At the r2SCAN meta-GGA level, Y2GaSn2 (No. 12) shows an absorption of a small sphere in water (400 to 700 nm) of 12 μm²/μm³ and an absorption of a small sphere in water (700 to 1350 nm) of 5.1 μm²/μm³.
According to r²SCAN+U, AcPaMo2O8 (No. 82) has an electron mass (in the ab plane) of 4.7 m_e and an electron mass (along c) of 8.6 m_e.
At the r2SCAN meta-GGA level, Ti3AuIn2 (No. 123) shows a mean Bader basin volume (Ti) of 12.8 Å³, a mean Bader basin volume (Au) of 23.4 Å³ and a mean Bader basin volume (In) of 24.7 Å³.
At the r2SCAN meta-GGA level, MgGaRhO4 (No. 91) shows a quadrupole coupling size (Ga) of 6.93 MHz, a highest NQR line (Ga) of 3.53 MHz, a field gradient Vzz (Rh) of 0.61 ×10²¹ V/m² and a field gradient's asymmetry (Rh) of 0.99.